Simulation summary

PrRb2Te2Br (space group P-3m1); r2SCAN+rVV10, without spin-orbit coupling, averaged at 300 K, over all directions; mean hole mass 0.70 mₑ
V5Ag8Na2Rb5O20 (space group I-4); r2SCAN+rVV10, without spin-orbit coupling, averaged at 300 K, over all directions; mean hole mass 1.72 mₑ
GaGeO2(AsO4) (space group C2); r2SCAN+rVV10, averaged at 300 K; mean hole mass 15.87 mₑ
MgPrCsTe3 (space group Cmcm); r2SCAN+rVV10, without spin-orbit coupling, averaged at 300 K, over all directions; mean hole mass 0.62 mₑ
SnTiHf2O8 (space group P2); r2SCAN+rVV10, averaged at 300 K; mean hole mass 3.83 mₑ
Al4Ge3Sb4SiO24 (space group Cmm2); r2SCAN+rVV10, averaged at 300 K; mean hole mass 2.08 mₑ
Al5Cu2Li3S10 (space group P2_1); r2SCAN, averaged at 300 K, over all directions; mean hole mass 6.28 mₑ
zinc orthosilicate-II; r2SCAN+rVV10, averaged at 300 K; mean hole mass 5.01 mₑ
LiZnSnSbO6 (space group R3); r2SCAN+rVV10, averaged at 300 K; mean hole mass 3.55 mₑ
Al3GaGe4As4O24 (space group P-3); r2SCAN+rVV10, averaged at 300 K; mean hole mass 1.95 mₑ
In4Ba3O9 (space group R32); r2SCAN, averaged at 300 K, over all directions; mean hole mass 2.48 mₑ
wurtz-stannite MgCu2SiS4; r2SCAN, averaged at 300 K, over all directions; mean hole mass 1.31 mₑ